First-principles data

1. rhombohedral Pd₃RuGeSi₃ (space group No. 146): MACE-MPA-0 (machine-learned potential) incompressibility 103 GPa
2. Ca3NbAu4 (space group P4/mmm): DFT (r2SCAN) incompressibility 73 GPa
3. In3GaAs3Sb (space group Amm2), on the lattice of In3GaP3Sb: hybrid DFT (HSE06) incompressibility 80 GPa
4. La4Zn2Ga (space group R-3m): PET-MAD-S 1.6 (machine-learned potential) incompressibility 33 GPa
5. tetragonal vanadium diarsenide (VAs₂) (space group No. 139): hybrid DFT (HSE06) incompressibility 142 GPa
6. monoclinic Al₃CuAg₄ (space group No. 10): EAM (force field) incompressibility 110 GPa
7. trigonal GaCdPt₄Y₂ (space group No. 164): PET-OMat-S (machine-learned potential) incompressibility 119 GPa
8. tetragonal Al₃Co₄ (space group No. 139): PET-OMat-S (machine-learned potential) incompressibility 143 GPa